formula, space group, system, functional, remark, result, experiment
Zr3VMo2Ge4, Amm2, -, PBEsol, -, density of states within about 0.4 eV of the Fermi energy 0.606 states/eV per atom; Hill shear modulus 96.33 GPa; VRH-averaged elastic modulus E 243.1 GPa; maximum phonon frequency at Γ (simulation cell) 306.6 cm⁻¹; alloy formation enthalpy from the P4/mbm parent compounds V2MoGe2 and Zr2MoGe2 36.52 meV atom⁻¹; Hill-averaged Poisson ratio 0.262, -
Mo2VSe2Te4, P3m1, "Bi substituting for Se (site 1 of 2), 1 in 8", rVV10, "doubtful: the moment doesn't fit the electron count, so bands are partly filled on this k-mesh", calculated HOMO-LUMO gap 0.000 eV, -
La2Ag4ZnAl3, C222, "Ge substituting for Al (4-fold site), 1 in 9", r2SCAN, -, substitution energy -0.25 eV, -
Ga3Al3P4As2, P-4m2, "Sn dopant on a Ga site (SnGa) (next to 4 As), 1-in-12 replacement", r2SCAN+rVV10, -, substitution energy 1.81 eV, -
Sr3ZnNb2O9, P-3m1, -, HSE06, -, crystal density 5.639 g/cc; mean nearest-neighbour distance 2.125 angstrom; lattice parameter along the a axis 5.667 angstrom; c-axis length 6.968 angstrom; average distance from Nb to its 6 nearest neighbors 1.975 angstrom, "density = 5.667 g/cm³ (1:2 ordered hexagonal perovskite, theoretical density from lattice parameters), a = 5.658, c = 6.929 Å (hexagonal perovskite, ceramic, 298 K)"
Ti2NbZn3, P4/mmm, -, PBEsol, -, density of states within about 0.2 eV of the Fermi energy 0.938 states/eV per atom; Hill shear modulus 53.04 GPa; VRH-averaged elastic modulus E 140.7 GPa; C11 164.6 GPa; C12 124.8 GPa; C13 115.8 GPa, -
HfPtNi4, F-43m, "neutral Hf antisite on the Ni site (HfNi), relative to the pure elements, supercell of 24 atoms", HSE06, doubtful: it includes the strain energy of another functional's geometry, ΔEf -0.17 eV, -
sodium hexafluorostannate(IV), P-31m, "neutral F vacancy defect (VF), 27-atom supercell", MN15-L, -, calculated largest energy gap near the Fermi level 3.650 eV; calculated HOMO-LUMO gap 1.155 eV, -
Sc2VO5, I-4, "Sb dopant on a vanadium site (Sb_V) (4-fold site), 1-in-5 replacement", HSE06, doubtful, calculated largest energy gap near the Fermi level 1.760 eV, -
Cd2Hg2ZnS5, Cm, -, r2SCAN, -, calculated largest energy gap near the Fermi level 0.857 eV; calculated HOMO-LUMO gap 0.857 eV, -
6R-tantalum disulphide, -, "Ni dopant on a Ta site (NiTa) (site 2 of 2), 1-in-8 replacement", r2SCAN+D3(BJ), -, lattice parameter along the a axis 3.320 angstrom; c-axis length 35.95 angstrom; mean dopant–neighbour distance over the 6 closest atoms 2.437 angstrom; change in cell volume per atom -0.779 %, -
Ba2Au, I4/mcm, -, PET-MAD-S 1.6 (machine-learned potential), -, formation energy per atom -0.56 eV/atom, -
Pt2CoNi4Al7, Pm, -, BEEF-vdW, -, atomic volume 12.9 Å^3/atom, -
Sc2CuSe, Cmcm, -, PBEsol, -, atomic volume 18.5 Å^3/atom, -
LaYScAlO6, R3, -, PBEsol, -, calculated bandgap energy 4.32 eV, -
CsMnInCl6, P312, "(11-20) slab, d_slab = 9.8 Å", optB88-vdW, -, highest spin moment of any atom 4.606 Bohr magnetons, -